Calculated properties

Formula & Symmetry & System & Method & Remark & Result \\
\hline
Pt$_{7}$Cu$_{5}$ & C2 & Au replacing Pt (site 3 of 5), on 1 of 21 sublattice sites & MACE-MPA-0 (machine-learned potential) & - & substitutional energy 0.3 eV \\
MgVO$_{3}$ & Cmcm & As replacing vanadium, on 1 of 6 sublattice sites & PBEsol+DMFT & - & largest persistent d-electron local moment in the paramagnet 1.013 μB; maximum instantaneous local moment of a d shell 1.589 μB \\
CaF2 & Fm-3m & Er substituting for Ca, 1 in 8 & DFT-r2SCAN & - & total spin moment m$_{s}$ of the cell 2.073 μB; largest local magnetic moment (spin contribution) 2.165 μB \\
Y$_{2}$Ti$_{2}$Ga$_{2}$B & C2/m & - & DFT-PBEsol & - & computed energy gap 0.0 eV \\
Zr2ZnC & Cmcm & (001) surface, 9.1 Å film & BEEF-vdW & - & N(E) within ~0.2 eV of E$_{F}$ 0.672 states/eV per atom \\
Ir$_{2}$RhGa$_{6}$ & P$\bar{3}$m1 & neutral Ga antisite on the Rh site, supercell of 36 atoms & DFT-HSE06 & - & N(E) within ~0.4 eV of E$_{F}$ 0.356 states/eV per atom \\
SiC & P3m1 & Rh replacing Si (site 5 of 5), on 1 of 20 sublattice sites & TM & doubtful & total spin moment m$_{s}$ of the cell 0.499 μB; largest local magnetic moment (spin contribution) 0.200 μB \\
Fe$_{2}$Rh$_{6}$B & Fm$\bar{3}$m & (111) facet, d$_{slab}$ = 4.5 Å & DFT-r2SCAN & - & N(E) within ~0.2 eV of E$_{F}$ 0.946 states/eV per atom; spin polarization ratio near the Fermi energy -28.45 %; largest local magnetic moment (spin contribution) 3.526 μB \\